Calculated properties

| formula | space group | case | method | remark | result |
|---|---|---|---|---|---|
| In-Ga-Zn oxide (amorphous, 2:1:3 metal atomic ratio) | - | O atom (neighbours Ga at 1.89 Å (which has 4 O), Zn at 1.96 Å (4 O), Zn at 2.07 Å (4 O), In at 2.38 Å (3 O); 3.18 Å from the defect) at an O vacancy (charge 0; the missing O was bonded to 2 In and 2 Zn; nearest metals In at 1.6 Å, Zn at 1.8 Å, In at 2.3 Å, Zn at 2.5 Å and Zn at 3.4 Å) | HSE06 ΔSCF on r2SCAN geometries | not checked against measurements; a learned potential made the glass | ΔBE(O 1s) relative to the O mean in the defect-free film -0.04 eV |
| hydroxylated m-HfO2(-111) surface with terminal OH, bridging OH and H2O coverages of 2.3, 2.3 and 2.3 nm⁻² | - | O atom (bonded to C, and to Hf of the surface) of intact adsorbed HCOOH, coverage 0.76 per nm² | HSE06 ΔSCF on r2SCAN+rVV10 geometries | not checked against measurements; at best metastable, as a reacted form is lower | ΔBE(O 1s) vs. O bonded to C in HCOOH(g) -1.49 eV |
| orthorhombic Hf0.5Zr0.5O2(100) on amorphous SiO2 | - | O atom (bonded to 1 Si at 1.64 Å, 1 Hf at 2.16 Å and 1 Zr at 2.21 Å; 3.0 Å from the defect's centre; 0.1 Å into the orthorhombic Hf0.5Zr0.5O2 from the interface) at an O vacancy with added H (charge +1; 0.8 Å into the orthorhombic Hf0.5Zr0.5O2 from the interface) in a stack | PBEsol ΔSCF on HSE06 geometries | atoms' shifts narrowly missed their lab check; one small model of the interface; the alloy is an ordered stand-in | O 1s core-level shift vs. the average line in pristine orthorhombic Hf0.5Zr0.5O2 0.78 eV; ΔEIS(O 1s) relative to the mean line in defect-free o-Hf0.5Zr0.5O2 0.16 eV; final-state term of ΔEB(O 1s) relative to the mean EB inside defect-free orthorhombic Hf0.5Zr0.5O2 0.62 eV |
| (001)-oriented monoclinic HfO2 on amorphous SiO2 | - | O atom (bonded to 3 Si at 1.79 to 1.80 Å; 4.9 Å from the defect's centre; 4.7 Å into the amorphous SiO2 from the interface) at an O vacancy (charge +2; 2.0 Å into the amorphous SiO2 from the interface) in a stack | r2SCAN ΔSCF on HSE06 geometries | atoms' shifts narrowly missed their lab check; one small model of the interface; atoms move off their sites | defect-induced shift in the O 1s binding energy of the same atom 3.06 eV |
| amorphous HfO2 on an amorphous InGa3Zn2O8 substrate | - | O atom (bonded to 1 Zn at 2.08 Å, 1 Hf at 2.15 Å and 1 In at 2.20 Å; 4.5 Å from the defect's centre; 1.9 Å into the amorphous InGa3Zn2O8 from the interface) at an O vacancy (charge +2; 2.0 Å into the amorphous HfO2 from the interface) in a stack | PBEsol ΔSCF on HSE06 geometries | atoms' shifts narrowly missed their lab check; one small model of the interface | defect-induced shift in the O 1s binding energy of the same atom 0.50 eV; initial-state component of the O 1s CLS vs. the same atom in the defect-free cell 0.54 eV; core-hole screening contribution to the O 1s shift with respect to the same atom in the absence of the defect -0.04 eV |
| amorphous gallium zinc oxide with an atomic Ga:Zn ratio of 1:2 | - | hydroxyl's O at interstitial H (charge -1; with two electrons trapped on metals) | LAK ΔSCF on r2SCAN geometries | a learned potential made the glass; without the cell's charged background, about 0.2 eV higher per unit of positive charge; some sites may ionize in a larger cell; some sites aren't minima in HSE06; most sites include a lasting rearrangement of the glass; most sites are probably less stable than at charge +1 | avg. ΔBE(O 1s) (6 sites bonded to 2 Zn, vs. mean O BE of the defect-free film) 0.59 eV; avg. ΔBE(O 1s) (8 sites bonded to 3 Zn, vs. mean O BE of the defect-free film) 1.07 eV |
| HfSiO4/Si(001) | - | O atom (bonded to 1 Si at 1.62 Å and 2 Hf at 2.21 to 2.30 Å; 2.2 Å from the defect's centre; 5.3 Å into the amorphous HfSiO4 from the interface) at an O vacancy (charge 0; 5.7 Å into the amorphous HfSiO4 from the interface) in a stack | PBEsol ΔSCF on HSE06 geometries | atoms' shifts narrowly missed their lab check; one small model of the interface | defect-induced shift in the O 1s binding energy of the same atom 0.05 eV; initial-state component of the O 1s CLS vs. the same atom in the defect-free cell 0.21 eV; core-hole screening contribution to the O 1s shift with respect to the same atom in the absence of the defect -0.16 eV |
| amorphous HfO2 on an amorphous InGaZn4O7 substrate | - | O atom (bonded to 1 Zn at 1.93 Å and 2 Hf at 2.00 to 2.16 Å; 3.5 Å from the defect's centre; 1.2 Å into the amorphous HfO2 from the interface) at an O vacancy (charge +2; 2.0 Å into the amorphous InGaZn4O7 from the interface) in a stack | PBEsol ΔSCF on HSE06 geometries | atoms' shifts narrowly missed their lab check; one small model of the interface; includes a wider rearrangement of the stack; atoms move off their sites | ΔEB(O 1s) referenced to the average line position inside the a-HfO2 layer without the defect 0.42 eV; O 1s ΔBE (initial-state part, ref. mean BE inside a-HfO2 without the defect) 0.43 eV; core-hole screening part of the oxygen 1s XPS peak shift from the mean position inside the defect-free amorphous HfO2 layer -0.01 eV |
| amorphous In-Zn oxide (In:Zn = 1:2) | - | O atom (neighbours Zn at 1.90 Å (which has 4 O), Zn at 1.91 Å (4 O), Zn at 1.92 Å (4 O); 2.16 Å from the defect) at an O vacancy (charge 0; the missing O was bonded to 2 In and 2 Zn; nearest metals Zn at 2.1 Å, Zn at 2.2 Å, In at 2.3 Å, In at 2.6 Å and Zn at 3.3 Å) | LAK ΔSCF on r2SCAN geometries | not checked against measurements; a learned potential made the glass | ΔBE(O 1s) relative to the O mean in the defect-free film -0.54 eV |
| InGaZnO4 | P2/m | Sb on Ga's site, Ga and Zn ordered in rows, charge 0, atom: O with 2 Ga at 1.84 to 2.39 Å and 2 Zn at 1.94 to 1.96 Å, 4.1 Å from the defect | r2SCAN ΔSCF | such values missed their lab check | O 1s binding energy shift with respect to the corresponding site in the pristine bulk -0.42 eV; O 1s XPS chemical shift vs. the mean of all oxygen sites in the defect-free crystal -0.34 eV; initial-state contribution to the O 1s core-level shift relative to the same site in the perfect crystal -0.44 eV; final-state relaxation contribution to the O 1s BE shift from the perfect-lattice value at the same site 0.02 eV |
| NH2- and H-passivated Si(100)-2×1 (one of each per dimer, NH2 lining one side of the row and H the other) | - | O atom (in CH2O2; bonded to H and C) of reacted HCOOH (inserted into a surface Si-Si bond), coverage 0.85 per nm² | PBEsol ΔSCF on r2SCAN+rVV10 geometries | not checked against measurements; other products may be lower | BE(O 1s) − BE(O 1s of O bonded to H and C in gaseous HCOOH) -3.98 eV |
| amorphous In-Zn oxide (In:Zn = 2:1) | - | O atom (neighbours In at 2.07 Å (which has 5 O), In at 2.13 Å (5 O), In at 2.15 Å (6 O)), defect-free, quenched sample 3 | LAK ΔSCF on r2SCAN geometries | not checked against measurements; a learned potential made the glass | ΔBE(O 1s) relative to the O mean in the defect-free film -0.22 eV |
| amorphous SiO2 on an amorphous InGaZnO4 substrate | - | O atom (bonded to 1 Ga at 1.92 Å, 2 Zn at 2.09 to 2.12 Å and 1 In at 2.17 Å; 2.8 Å from the defect's centre; 4.4 Å into the amorphous InGaZnO4 from the interface) at an O vacancy (charge 0; 2.2 Å into the amorphous InGaZnO4 from the interface) in a stack | PBEsol ΔSCF on HSE06 geometries | atoms' shifts narrowly missed their lab check; one small model of the interface | defect-induced shift in the O 1s binding energy of the same atom -0.10 eV; initial-state component of the O 1s CLS vs. the same atom in the defect-free cell 0.09 eV; core-hole screening contribution to the O 1s shift with respect to the same atom in the absence of the defect -0.19 eV |
| In-Ga-Zn oxide (amorphous, 2:1:2 metal atomic ratio) | - | O atom (neighbours Ga at 1.84 Å (which has 4 O), Zn at 1.87 Å (3 O), Zn at 1.91 Å (4 O); 3.33 Å from the defect) at an O vacancy (charge 0; the missing O was bonded to 2 In and 1 Zn; nearest metals In at 1.9 Å, Zn at 2.3 Å, Zn at 2.6 Å, In at 2.7 Å and Zn at 3.2 Å) | LAK ΔSCF on r2SCAN geometries | not checked against measurements; a learned potential made the glass; it may ionize in a larger cell | ΔBE(O 1s) relative to the O mean in the defect-free film -0.32 eV |
| In-Ga-Zn oxide (amorphous, 2:3:1 metal atomic ratio) | - | O atom (neighbours Ga at 1.82 Å (which has 5 O), Ga at 1.86 Å (5 O), In at 2.07 Å (5 O); 3.01 Å from the defect) at an O vacancy (charge 0; the missing O was bonded to 1 In and 2 Ga; nearest metals Ga at 1.6 Å, Ga at 1.6 Å, In at 2.3 Å, Ga at 3.5 Å and Ga at 3.8 Å) | r2SCAN ΔSCF | not checked against measurements; a learned potential made the glass | ΔBE(O 1s) relative to the O mean in the defect-free film -0.32 eV |
| SiO2 on polar-face GaN | - | O atom (bonded to 1 H at 0.97 Å, 1 Si at 1.70 Å and 1 Ga at 1.94 Å; bonded to the added H; 1.1 Å into the amorphous SiO2 from the interface at the Ga face (0001) of GaN) at an O vacancy with added H (charge +3; 1.6 Å into the amorphous SiO2 from the interface at the Ga face (0001) of GaN) in a stack | HSE06 ΔSCF | atoms' shifts narrowly missed their lab check; one small model of the interface; atoms move off their sites; the passivant doesn't stay bonded at the defect | ΔEB(O 1s) referenced to the average line position inside the a-SiO2 layer without the defect 3.17 eV |
| amorphous indium gallium oxide with an atomic In:Ga ratio of 1:2 | - | O atom (of a hydroxyl; neighbours Ga at 2.01 Å (which has 5 O), In at 2.20 Å (6 O); H at 0.973 Å; 0.97 Å from the defect) at interstitial H (charge -1; as a hydroxyl; nearest metals Ga at 2.4 Å, Ga at 2.6 Å, In at 2.7 Å, Ga at 2.9 Å and In at 2.9 Å) | LAK ΔSCF on r2SCAN geometries | a learned potential made the glass; metals trap two of the electrons, and in HSE06 such forms are almost never as stable as charge +1; includes a lasting rearrangement of the glass; without the cell's charged background, about 0.2 eV higher per unit of positive charge | ΔBE(O 1s) relative to the O mean in the defect-free film 1.16 eV |
| hydroxylated bixbyite In2O3(111) surface with 3.4 bridging OH groups per nm² | - | O atom (bonded to H and C, and to In of the surface; donating an H bond to O) of intact adsorbed HCOOH, coverage 0.56 per nm² | r2SCAN ΔSCF on r2SCAN+rVV10 geometries | not checked against measurements; at best metastable, as a reacted form is lower | BE(O 1s) − BE(O 1s of O bonded to H and C in gaseous HCOOH) -4.28 eV; initial-state effect on the oxygen 1s binding-energy shift with respect to O bound to H and C in gas-phase HCOOH -1.95 eV; screening part of the O 1s BE shift vs. the O with H and C neighbors in gaseous HCOOH -2.33 eV |
| bare, unpassivated (100) MgO | - | O atom (bonded to C; accepting an H bond from O) of intact adsorbed hexafluoroacetylacetone (enol), coverage 0.71 per nm² | HSE06 ΔSCF on r2SCAN+rVV10 geometries | not checked against measurements; at best metastable, as a reacted form is lower; a bond of the surface opens | O 1s XPS binding-energy shift relative to O bonded to C in gaseous 1,1,1,5,5,5-hexafluoro-2,4-pentanedione -3.35 eV |
| pristine Rh(111) | - | O atom (in CO; bonded to C) of the adsorbed product of the step Ni(CO)4 → Ni(CO)3* + CO*, coverage 1.01 per nm² | PBEsol ΔSCF on r2SCAN+rVV10 geometries | not checked against measurements; the product may have lower forms | O 1s binding energy shift relative to O bonded to C in gas-phase Ni(CO)4 (work function of the adsorbate-free surface added) -4.60 eV |
| bare Cu(111) | - | O atom (in ClO2W; bonded to W, and to Cu of the surface; one of 2 alike) of reacted WO2Cl2 (split into ClO2W (on Cu) and Cl (on Cu)), coverage 1.14 per nm² | RPBE ΔSCF on r2SCAN+rVV10 geometries | not checked against measurements; other products may be lower | O 1s binding energy shift relative to O bonded to W in gas-phase WO2Cl2 (work function of the adsorbate-free surface added) -3.13 eV |
| monoclinic-phase HfO2(001) capacitor with Ti3AlC(001) electrodes | - | O atom (bonded to 1 Al at 2.01 Å, 1 Ti at 2.03 Å and 2 Hf at 2.09 to 2.12 Å; 2.4 Å from the defect's centre; 1.5 Å into the monoclinic HfO2(001) from the electrode's outer plane) at interstitial H (1.8 Å into the monoclinic HfO2(001) from the electrode's outer plane) in a stack | PBEsol ΔSCF on r2SCAN geometries | atoms' shifts narrowly missed their lab check; one small model of the interface; the stack's own moments are left out; the shift's zero is unsure by a few tenths of an eV | O 1s binding energy shift referenced to the average in defect-free monoclinic HfO2(001) at 3–5.5 Å from the metal -0.35 eV; initial-state O 1s binding-energy shift with respect to the mean peak position 3–5.5 Å from the metal in monoclinic HfO2(001) without the defect -0.06 eV; core-hole screening contribution to the O 1s BE shift, referenced to the average over sites 3–5.5 Å from the metal in defect-free m-HfO2(001) -0.29 eV |
| amorphous gallium zinc oxide with an atomic Ga:Zn ratio of 1:5 | - | O atom (neighbours Zn at 1.94 Å (which has 4 O), Zn at 2.02 Å (4 O), Zn at 2.07 Å (4 O), Zn at 2.10 Å (4 O), Zn at 2.28 Å (5 O); 2.67 Å from the defect) at interstitial H (charge -1; as H on metal; nearest metals Zn at 1.7 Å, Zn at 1.8 Å, Zn at 2.8 Å, Zn at 3.3 Å and Zn at 3.4 Å) | r2SCAN ΔSCF | not checked against measurements; a learned potential made the glass; usually not the lowest form at this charge; without the cell's charged background, about 0.2 eV higher per unit of positive charge | ΔBE(O 1s) relative to the O mean in the defect-free film -0.71 eV |
| amorphous ZrO2 on an amorphous Al2O3 substrate | - | O atom (bonded to 1 Al at 1.75 Å and 2 Zr at 2.09 to 2.13 Å; 2.3 Å from the defect's centre; 0.4 Å into the amorphous Al2O3 from the interface) at an O vacancy (charge 0; 2.0 Å into the amorphous Al2O3 from the interface) in a stack | HSE06 ΔSCF | atoms' shifts narrowly missed their lab check; one small model of the interface | defect-induced shift in the O 1s binding energy of the same atom 0.20 eV |
| In-Ga-Zn oxide (amorphous, 1:4:1 metal atomic ratio) | - | O atom (of a hydroxyl; neighbours Ga at 1.87 Å (which has 4 O), In at 2.25 Å (6 O); H at 0.971 Å; 0.97 Å from the defect) at interstitial H (charge +1; as a hydroxyl; nearest metals Ga at 2.3 Å, In at 2.8 Å, Ga at 3.0 Å, Zn at 3.1 Å and Ga at 3.2 Å) | LAK ΔSCF on r2SCAN geometries | a learned potential made the glass; includes a lasting rearrangement of the glass; without the cell's charged background, about 0.2 eV higher per unit of positive charge | ΔBE(O 1s) relative to the O mean in the defect-free film 1.56 eV |
| baddeleyite (ZrO2) | - | F(O)–La(Zr), charge 0, on the O site with 3 Zr at 2.05 to 2.16 Å, atom: O with 2 Zr at 1.99 to 2.11 Å and 1 La at 2.25 Å, 2.3 Å from the defect | HSE06 ΔSCF on r2SCAN geometries | such values missed their lab check | O 1s binding energy shift with respect to the corresponding site in the pristine bulk -0.33 eV; O 1s XPS chemical shift vs. the mean of all oxygen sites in the defect-free crystal -0.58 eV |
| hydroxylated h-La2O3(0001) with 10.0 OH nm⁻² | - | surface O atom (bonded to 3 La, and to Mo of the adsorbate; 0.8 Å below the adsorbate-free surface's top heavy atom) beside intact adsorbed MoO2Cl2, coverage 0.83 per nm² | r2SCAN ΔSCF on r2SCAN+rVV10 geometries | its lab check passed, but had no case like this; one of several forms of this termination; the surface is metastable, as it has a lower form; partly dissociated, with a bond stretched by over 18%; the substrate's O line converged slowly; a bond of the surface opens; a little less sure, as it converged slowly | ΔBE(O 1s) vs. the substrate peak 1.78 eV; core-hole screening contribution to the O 1s BE shift relative to the substrate signal 0.15 eV |
| amorphous In-Ga-Zn oxide (In:Ga:Zn = 3:1:1) | - | O atom (neighbours Ga at 1.94 Å (which has 4 O), Zn at 2.06 Å (4 O), In at 2.20 Å (5 O), In at 2.40 Å (5 O); 2.63 Å from the defect) at an O vacancy (charge +2; the missing O was bonded to 3 In; nearest metals In at 2.2 Å, In at 2.5 Å, In at 3.1 Å, Ga at 3.5 Å and In at 3.5 Å) | LAK ΔSCF on r2SCAN geometries | not checked against measurements; a learned potential made the glass; without the cell's charged background, about 0.2 eV higher per unit of positive charge | ΔBE(O 1s) relative to the O mean in the defect-free film 0.63 eV |
| hexagonal GeO2 | - | Si(Ge)–Y(Ge), charge -1, atom: O with 1 Si at 1.58 Å and 1 Y at 2.10 Å, 1.6 Å from the defect | r2SCAN ΔSCF | such values missed their lab check | ΔBE(O 1s) vs. defect-free bulk -2.18 eV; initial-state term of ΔEB(O 1s) (defective minus perfect crystal) -2.49 eV; core-hole screening component of the oxygen 1s XPS chemical shift vs. the defect-free crystal 0.31 eV |
| cubic Sc2O3 | Ia-3 | Mg on Sc's site next to Mg on Sc's site, charge 0, on the Sc site with 6 O at 2.08 to 2.16 Å and the Sc site with 6 O at 2.12 Å, atom: O with 1 O at 1.53 Å, 2 Mg at 2.04 to 2.34 Å and 1 Sc at 2.29 Å, 2.0 Å from the defect | PBEsol ΔSCF on r2SCAN geometries | such values missed their lab check; less sure, as charge may have moved towards the hole | ΔBE(O 1s) vs. defect-free bulk 2.04 eV |
| amorphous HfO2 on an amorphous InGaZnO4 substrate | - | O atom (bonded to 2 Zn at 1.87 to 2.12 Å, 1 Ga at 1.90 Å and 1 In at 2.29 Å; 4.5 Å from the defect's centre; 1.4 Å into the amorphous InGaZnO4 from the interface) at an O vacancy (charge +2; 2.4 Å into the amorphous InGaZnO4 from the interface) in a stack | HSE06 ΔSCF | atoms' shifts narrowly missed their lab check; one small model of the interface; includes a wider rearrangement of the stack; atoms move off their sites | defect-induced shift in the O 1s binding energy of the same atom 0.87 eV |
| a-SiO2 (4.1 F/nm²) | - | O atom (bonded to C and Hf, and to Si of the surface) of intact adsorbed Hf(OMe)4, coverage 0.69 per nm² | r2SCAN ΔSCF on r2SCAN+rVV10 geometries | not checked against measurements; one small patch, and a learned potential made the glass; the surface is metastable, as it has a lower form; at best metastable, as a reacted form is lower | change in oxygen 1s binding energy from that of oxygen bonded to carbon and hafnium in hafnium(IV) methoxide vapour 2.13 eV; initial-state part of the O 1s shift (relative to O bonded to C and Hf in gaseous Hf(OMe)4) 2.63 eV; final-state (screening) part of the O 1s shift (relative to O bonded to C and Hf in gaseous Hf(OMe)4) -0.50 eV |